Compound & Symmetry & System & Theory & Remark & Result \\
\hline
Cr3OsO6F2 & No. 71 & - & r²SCAN+rVV10 & - & net moment 0.50 μB/atom \\
CaFe3Sn4 & Fmmm & - & r²SCAN & the magnetic order is undecided & net moment 0.95 μB/atom \\
CaReO3 & No. 62 & - & r²SCAN & - & largest atomic moment 1.23 μB; magnetisation 0.00 T; lead of parallel spins over the best other order -361 meV per magnetic atom \\
VO & Cmcm & - & r²SCAN+U & - & shear modulus 107 GPa; Young's modulus 269 GPa \\
Sr4PbTe5 & No. 87 & - & r²SCAN+rVV10 & - & density 5.43 g/cm³; energy above competing phases 9 meV/atom; cohesive energy 4.06 eV/atom \\
ordered CdTe0.5Se0.5 & No. 160 & - & HSE & - & calculated band gap 1.06 eV \\
Y4Ge & No. 164 & - & r²SCAN & - & density 4.58 g/cm³; energy above competing phases 254 meV/atom; cohesive energy 4.31 eV/atom; states at Fermi level 0.82 per eV per atom \\
AgCrVO4 & No. 1 & - & r²SCAN+U & - & net moment 0.00 μB/atom \\
BiMoO3 & P-1 & - & r²SCAN+rVV10 & - & density 8.90 g/cm³; energy above competing phases 162 meV/atom; cohesive energy 5.04 eV/atom \\
Zr4PtGa3(112) & No. 44 & - & r²SCAN & - & surface energy 1.64 J/m2 \\
Pb2TcO4 & No. 135 & - & r²SCAN & - & shear modulus 14 GPa; Young's modulus 38 GPa \\
Ir2WO6 & P2/c & - & B3LYP & - & energy of formation -1.43 eV/atom \\
Ca4Nd4Cu3Al2O16 & Cmcm & - & r²SCAN linear response & above the gap, and may be far too high & magnon bandwidth by linear response 638 meV \\
ferrous oxide & No. 71 & start: HSE06 & spin-polarised G0W0 from HSE06 (with r²SCAN+U's spin-orbit coupling added) & - & band gap by G0W0 from HSE06 with spin-orbit coupling 2.07 eV; splitting of the conduction edge between the spins by G0W0 from HSE06 with spin-orbit coupling 0.00 eV; margin from the conduction edge up to the lowest empty d level by G0W0 from HSE06 with spin-orbit coupling 1.10 eV \\
VSiO3 & R-3 & - & r²SCAN+U & - & largest atomic moment 2.13 μB; magnetisation 0.00 T; lead of parallel spins over the best other order -340 meV per magnetic atom \\
DyPtAu & No. 62 & - & r²SCAN & 4f moments left out & net moment 0.00 μB/atom \\